{"formula": "S substituted for one Si atom in the top plane of the Si-terminated C49-TiSi2(021) surface", "case": "a < c < b setting", "xc": "RPBE on rescaled rev-vdW-DF2 geometries", "remark": "the same calculation in rev-vdW-DF2 missed its lab check on pure metals; the real surface would probably be partly covered by its own adatoms", "S-for-Si substitutional energy with μ(S) = E(H2S, gas) − E(H2, gas) and μ(Si) = E(solid Si) per atom [eV]": -1.19, "ΔE_seg (this site minus the equivalent site at 5.4 Å depth) [eV]": -2.03}
{"formula": "gas-phase formation of GaH3 and SiH3F from GaH2F and SiH4 via ligand exchange", "xc": "transition-state theory with Eckart tunneling on r²SCAN-D4//ωB97X-D3(BJ)", "remark": "not checked against measurements", "log₁₀ of the rate coefficient in cm³ molecule⁻¹ s⁻¹ at 100 °C in the high-pressure limit": -15.1, "log₁₀ of the rate coefficient in cm³ molecule⁻¹ s⁻¹ at 200 °C in the high-pressure limit": -14.6, "log₁₀ of the rate coefficient in cm³ molecule⁻¹ s⁻¹ at 300 °C in the high-pressure limit": -14.2, "log₁₀ of the rate coefficient in cm³ molecule⁻¹ s⁻¹ at 400 °C in the high-pressure limit": -13.9}
{"formula": "a-InGaZnO (In:Ga:Zn = 1:3:6)", "case": "Ga atom (bonded to 4 O; 3.30 Å from the defect) at an O vacancy holding one H (charge -1; as H on metal; the missing O was bonded to 2 Ga and 1 Zn; nearest metals Ga at 1.7 Å, Zn at 1.9 Å, Ga at 2.5 Å, Zn at 3.2 Å and Ga at 3.3 Å)", "xc": "LAK on r²SCAN geometries", "remark": "such values missed their lab check; a learned potential made the glass; it may ionize in a larger cell; metals trap two of the electrons, and in HSE06 such forms are almost never as stable as charge +1", "gallium-71 quadrupolar coupling C_Q [MHz]": 10.3}
{"formula": "5-layer stack of H-MoTe2 in AbA BcB AbA BcB CaC stacking", "case": "site order: bottom to top, uppercase = anion", "xc": "rev-vdW-DF2", "remark": "not checked against measurements", "⟨φ⟩_2 − ⟨φ⟩_1 (layer averages of the electrostatic potential at the atoms, numbered from the lowest layer) [mV]": -43.4, "⟨φ⟩_3 − ⟨φ⟩_2 (layer averages of the electrostatic potential at the atoms, numbered from the lowest layer) [mV]": 51.2, "⟨φ⟩_4 − ⟨φ⟩_3 (layer averages of the electrostatic potential at the atoms, numbered from the lowest layer) [mV]": -55.7, "⟨φ⟩_5 − ⟨φ⟩_4 (layer averages of the electrostatic potential at the atoms, numbered from the lowest layer) [mV]": -65.9}
{"formula": "a-InGaZnO (In:Ga:Zn = 1:4:1)", "case": "O atom (bonded to 1 In, 1 Ga and 1 Zn; 2.87 Å from the defect) at interstitial H (charge -1; as H on metal; nearest metals Ga at 1.7 Å, Ga at 1.8 Å, Ga at 2.7 Å, Ga at 2.9 Å and Zn at 3.2 Å)", "xc": "HSE06 on r²SCAN geometries", "remark": "such values missed their lab check; a learned potential made the glass; usually not the lowest form at this charge", "¹⁷O QCC (C_Q) [MHz]": 5.31}
{"formula": "a single Mo adatom on monolayer h-BN under 3% of biaxial tension", "xc": "DFT-PBEsol", "remark": "the same calculation in r2SCAN+rVV10 missed its lab check on barriers; a barrier under about 0.01 eV isn't resolved; a closer site of lower spin may have been missed", "activation energy for adatom hopping along the easiest direction [eV]": 0.000}
{"formula": "dangling bond on a Ga atom bonded to three N, with Br added, near the interface of SiO2 on the polar orientations of GaN", "case": "0.7 Å deep in GaN, interface 1, Ga-face (0001) GaN/SiO2", "xc": "DFT-r2SCAN", "remark": "one site in one model; the site was built around H, so may be tight; a lower structure may be missing; the passivant doesn't stay bonded at the defect; the defect moves or rebonds away from this site; not checked against measurements", "energy required to remove the Br atom to a free neutral atom at fixed defect charge 0 [eV]": 3.20, "energy required to remove the Br atom to a free neutral atom at fixed defect charge -1 [eV]": 3.38, "E_bind(Br) (isolated-atom reference, exothermic positive, E_F at midgap of GaN) [eV]": 2.07, "Br binding energy E_b (free-atom reference, positive if bound, E_F at the GaN CBM) [eV]": 3.20}
{"formula": "the reaction AlCpI* → AlI* + (Cp)* on Al/Cu-terminated θ-CuAl2(101)", "xc": "rev-vdW-DF2", "length of the breaking Al-C bond in the transition state [angstrom]": 2.69, "ν_imag of the transition state (magnitude, slab frozen) [cm⁻¹]": 54, "Bader charge on the adsorbate in the transition state (net) [e]": -0.33, "ΔZPE‡ (forward) [eV]": -0.02}
{"formula": "amorphous In-Zn oxide (In:Zn = 1:1)", "case": "O atom (bonded to 3 In and 1 Zn at 1.95 to 2.53 Å), defect-free, quenched sample 7", "xc": "HSE06 on r²SCAN geometries", "remark": "such values missed their lab check; a learned potential made the glass", "¹⁷O QCC (C_Q) [MHz]": -2.35}
{"formula": "zinc-blende GaAs", "sg": "F-43m", "case": "S–H complex (S_As–H_i), μ_tot(q = +2) = 0 μB, μ_tot(q = +1) = 1 μB, q = +2 in a metastable atomic configuration", "xc": "HISS", "remark": "one charge is never the lowest (negative U); the pair isn't bound at some charges; this method missed its lab check", "charge-state transition level (+2/+1) referenced to the VBM [eV]": 0.75, "charge-state transition level (+2/+1) under the CBM [eV]": 0.97}
{"formula": "gaseous BCl2(OMe)", "case": "name: dichloro(methoxy)borane", "xc": "binary-encounter-Bethe (BEB) theory on G0W0 levels//ωB97X-D3(BJ)", "remark": "not checked against measurements", "ionization rate constant K_iz for Maxwellian electrons at T_e = 2 eV [m³/s]": 1.6e-16, "ionization rate constant K_iz for Maxwellian electrons at T_e = 3 eV [m³/s]": 1.7e-15, "ionization rate constant K_iz for Maxwellian electrons at T_e = 5 eV [m³/s]": 1.4e-14, "ionization rate constant K_iz for Maxwellian electrons at T_e = 10 eV [m³/s]": 8e-14}
{"formula": "tetragonal Pt2Si", "sg": "I4/mmm", "case": "suspended (112)-oriented film, 0.2 nm in thickness,, 1 atom thick, at 300 K, current in the [11-1] direction", "xc": "RPBE on rescaled r²SCAN geometries", "remark": "not checked against measurements", "ballistic conductance per unit width G/W [G₀/nm]": 2.74, "ballistic conductance per unit cross-sectional area [×10¹⁵ S/m²]": 1.03, "ballistic G/A as a fraction of the bulk value": 1.31, "σ/σ_bulk in the constant relaxation time approximation with τ = τ_bulk": 1.24}
{"formula": "RuHCl(CO)3 adsorbed on Al/Ru-terminated RuAl(110)", "xc": "rev-vdW-DF2", "remark": "this method missed its lab check", "formation energy (reference states: Ru(s), CH4(g), H2O(g), HCl(g), H2(g)) [eV]": 1.69}
{"formula": "amorphous SiO2 with an orthorhombic Hf0.5Zr0.5O2(100) overlayer", "case": "O atom (bonded to 2 Hf at 2.07 to 2.39 Å and 2 Zr at 2.21 to 2.26 Å; 2.3 Å from the defect's centre; 5.4 Å into the orthorhombic Hf0.5Zr0.5O2 from the interface) at an O vacancy (charge +2; 4.5 Å into the orthorhombic Hf0.5Zr0.5O2 from the interface) in a stack", "xc": "r²SCAN ΔSCF on HSE06 geometries", "remark": "atoms' shifts narrowly missed their lab check; one small model of the interface; the alloy is an ordered stand-in", "O 1s binding energy shift with respect to the same atom without the defect [eV]": 0.46}
{"formula": "first transition state for aqueous cleavage of the Ga-O bond in GaCl2(H2O)-OGa(OH)2(H2O), a cluster model of Ga2O3, by H2O2 with its O-O bond intact", "case": "3 further explicit waters, etchant at 1 mol/L, a path on which the metal first binds the new group; at this point: Ga-O forms and H transfer", "xc": "B3LYP-D4/C-PCM", "length of the Ga–O bond to the leaving group [angstrom]": 1.919, "imaginary-mode frequency ν_i (magnitude) [cm⁻¹]": 410, "incipient Ga–O bond length [angstrom]": 2.195, "angle between the forming bond and the leaving-group bond [°]": 84}
{"formula": "tetragonal IrO2", "sg": "P42/mnm", "case": "Au impurity, chemical potentials bounded by the elemental phases or spontaneous vacancy formation, competing compounds not considered", "xc": "DFT-r2SCAN", "remark": "this method missed its lab check; this route is in doubt", "Q (V_Ir mechanism, equilibrium, Ir-rich, from the most stable site) [eV]": 8.34, "Q (V_Ir mechanism, equilibrium, O-rich, from the most stable site) [eV]": 5.48}
{"formula": "amorphous In-Ga-Zn oxide (In:Ga:Zn = 5:1:6)", "case": "Zn atom (bonded to 5 O; 3.96 Å from the defect) at an O vacancy (charge 0; the missing O was bonded to 4 Zn; nearest metals Zn at 1.6 Å, Zn at 1.6 Å, Zn at 1.7 Å, Zn at 2.1 Å and Ga at 3.5 Å)", "xc": "LAK on r²SCAN geometries", "remark": "such values missed their lab check; a learned potential made the glass", "⁶⁷Zn C_Q [MHz]": 19.6}
{"formula": "monoclinic ZrO2", "sg": "P21/c", "case": "Hf–O complex (Hf_Zr–O_i), charge +1, spin 1/2, about C1 symmetry, nucleus: Zr with 7 O at 2.07 to 2.27 Å, 3.23 Å from the atom with the most spin", "xc": "DFT-HSE06", "remark": "this charge is never the stable one; the isotropic part lacks core polarization", "Zr-91 spin-dipolar hyperfine constant A_dip (A∥ = A_iso + 2A_dip) [MHz]": -0.36}
{"formula": "La-V co-doped m-HfO2 (P21/c), 6.25 cat% La and 6.25 cat% V", "case": "fully relaxed Hf28La2V2O64 supercell, one special quasi-random structure", "xc": "DFT-r2SCAN", "mean strain-clamped static permittivity, electronic plus ionic": 21.2, "lowest principal static κ at fixed strain": 16.1, "intermediate principal static dielectric constant (strain-clamped)": 22.2, "largest principal static relative permittivity ε^S": 25.2}
{"formula": "theta-Al2O3", "sg": "C2/m", "case": "Y migration by the vacancy mechanism, path: the lowest for long-range travel along one line, on Al's site, paired with a vacancy of Al, charge -3", "xc": "DFT-HSE06", "remark": "a rival form or path lies close; not checked against measurements", "lowest principal value of the elastic dipole difference, saddle point minus orientation-averaged ground state (positive = expansive) [eV]": -15.1, "middle eigenvalue of ΔP = P_saddle − ⟨P_ground state⟩, with ⟨ ⟩ the average over orientations (positive for lattice expansion) [eV]": 9.4, "ΔP_max, largest principal elastic dipole of the transition state after subtracting the orientation-averaged ground-state dipole (positive for dilatation of the crystal) [eV]": 24.0}
{"formula": "α-cristobalite SiO2(101) with 4.9 single silanols per nm²", "case": "band of the torsion of OH bonded to Hf (the higher in wavenumber of 2 such; one mode per cell) at the reacting site before the step O-Hf(C5H5)(OH)2* + H2O → O-Hf(OH)3* + CpH (earlier: HfCp(NMe2)3 binds at O-H and loses NMe2 as HNMe2, then H2O replaces the grafted group's NMe2 with OH, releasing HNMe2 (twice)), 1.6 nm² cell", "xc": "DFT-PBEsol", "remark": "such values missed their lab check in r2SCAN+rVV10; less sure, as it couples to atoms that were held", "harmonic vibrational wavenumber ν̃ [cm⁻¹]": 595}
{"formula": "β-Si3N4(0001) with 6.0 NH2 and 6.0 NH per nm²", "case": "etch step (*N)2(*NH)Si(SH) + HF(g) → (*N)2(*NH)SiF + H2S(g) (HF replacing SH), 1.50 nm² cell", "xc": "transition-state theory on r²SCAN+rVV10", "remark": "this method missed its lab check on barriers", "log₁₀ of the surface reaction rate constant k (s⁻¹) from the adsorbed state at 25 °C": -22.2, "log₁₀ of the surface reaction rate constant k (s⁻¹) from the adsorbed state at 250 °C": -7.3, "log₁₀ of the surface reaction rate constant k (s⁻¹) from the adsorbed state at 600 °C": 0.7}
{"formula": "monoclinic Ga2O3", "case": "F–Fe complex (FO–FeGa), charge +1, spin 5/2, on the O site with 3 Ga at a mean 1.91 Å and the Ga site with 6 O at a mean 2.00 Å, about C1 symmetry, nucleus: O with 3 Ga at 1.89 to 2.05 Å and 1 Fe at 2.10 Å, 2.1 Å from the atom with the most spin", "xc": "DD-PBE0 on HSE06 geometries", "isotropic ¹⁷O hyperfine constant A_iso [MHz]": -9.25, "A_dip(¹⁷O) (A∥ = A_iso + 2A_dip) [MHz]": -2.42, "¹⁷O NQCC [MHz]": -2.47, "spin density integrated over the atom's Voronoi cell [electrons]": 0.074}
{"formula": "AlN(10-10) surface with one NH2 on every surface Al atom and one H on every surface N atom", "case": "etch step *Al + *NH2 + HCl(g) + H2O(g) → *Al-Cl + H2O(g) + NH3(g) (HCl turning NH2 into NH3, with H2O as the proton's relay), periodic slab with a lateral area of 0.93 nm²", "xc": "r²SCAN+rVV10", "remark": "not checked against measurements; a higher saddle may lie on the way; the saddle covers only a later part of the step; the saddle covers only part of the step", "backward activation energy E_a,b (adsorbed products as reference) [eV]": 0.83}
{"formula": "interstitial H in amorphous In-Hf-Zn oxide (In:Hf:Zn = 3:1:2)", "case": "charge -1, as a hydroxyl whose O is bonded to Zn at 2.06 Å, In at 2.19 Å, In at 2.57 Å, with the next O 2.07 Å from H", "xc": "DFT-r2SCAN", "remark": "a learned potential made the glass; this method's wavenumbers just missed their lab check", "harmonic vibrational frequency of the O-H stretch [cm⁻¹]": 3498, "O–H bond length [angstrom]": 0.978, "q_Bader(H) [e]": 0.59}
{"formula": "InMe3 adsorbed on fluorinated bixbyite Y2O3(111), with 9.3 F per nm²", "case": "molecular adsorption, coverage 0.52 nm⁻²", "xc": "RPBE-D3//r²SCAN+rVV10", "remark": "not checked against measurements; one of several forms of this termination", "E_ads (negative for stable adsorption) [eV]": -0.94}
{"formula": "Sn-doped InN (P63mc, 6.25% of In sites substituted, 2.0×10²¹ cm⁻³)", "case": "periodic charge-neutral doping, pristine r2SCAN lattice constants, SOC not included", "xc": "TASK on r²SCAN geometries", "remark": "not checked against measurements", "electron Fermi energy referenced to the conduction band edge [eV]": 2.078}
{"formula": "clean W(110)", "case": "C atom (in C5H5Co; bonded to H, 2 C and Co; one of 5 alike) of the adsorbed product of the step Co(C5H5)(CO)* → Co(C5H5)* + CO* (earlier: CoCp(CO)2 dissociates at its bond to CO), surface coverage 0.88 nm⁻²", "xc": "r²SCAN on r²SCAN+rVV10 geometries", "remark": "the product may have lower forms", "C Bader charge (ground state) [e]": -0.17, "final-state partial charge on C from Bader analysis, including the charge of the core hole [e]": -1.24, "Bader electrons gained by the adsorbate upon core-hole creation (overestimates the charge transfer)": 0.77, "max–min spread in initial-state C 1s chemical shifts among like atoms [eV]": 0.10}
{"formula": "gas-phase ion-pair formation e⁻ + NbF5(NMe3) → NbF5⁻ + NMe3⁺ + e⁻", "xc": "B2GP-PLYP-D3(BJ)//ωB97X-D3(BJ)", "remark": "not checked against measurements", "E_th (thermochemical, 0 K) [eV]": 7.25}
{"formula": "3C-GaP", "case": "Ga-site Nb (NbGa), total magnetic moment 2 μB for q = 0 and 1 μB for q = -1", "xc": "DFT-HSE06", "remark": "the spin is unsure; such barriers missed their lab check, and real ones can be far lower", "Marcus barrier height for electron trapping at the defect with charge 0 [eV]": 0.00}
{"formula": "zinc-blende AlP", "sg": "F-43m", "case": "Al-site Fe (FeAl), neutral defect with 5 unpaired electrons, concentration 1 × 10²⁰ cm⁻³", "xc": "HSE06 (partly with r²SCAN force constants) + T-matrix and Boltzmann transport", "remark": "the same calculation in r2SCAN missed its lab check; leaves out scattering by the defect's spin or reorientation", "mean defect-induced phonon scattering rate at 1 THz [ns⁻¹]": 0.096, "mean defect-induced phonon scattering rate at 1.5 THz [ns⁻¹]": 0.58, "mean defect-induced phonon scattering rate at 2 THz [ns⁻¹]": 2.5, "mean defect-induced phonon scattering rate at 3 THz [ns⁻¹]": 54, "mean defect-induced phonon scattering rate at 4 THz [ns⁻¹]": 78, "mean defect-induced phonon scattering rate at 6 THz [ns⁻¹]": 57}
{"formula": "gaseous ZrCpF2", "case": "name: (cyclopentadienyl)difluorozirconium", "xc": "G0W0@ωB97X-D3(BJ)//ωB97X-D3(BJ)", "remark": "not checked against measurements", "ionisation energy of occupied level 19, counted from the highest, degenerate levels grouped [eV]": 34.4, "ionisation energy of occupied level 20, counted from the highest, degenerate levels grouped [eV]": 36.3, "ionisation energy of occupied level 21, counted from the highest, degenerate levels grouped [eV]": 37.6, "ionisation energy of occupied level 22, counted from the highest, degenerate levels grouped [eV]": 37.6, "ionisation energy of occupied level 23, counted from the highest, degenerate levels grouped [eV]": 38.5}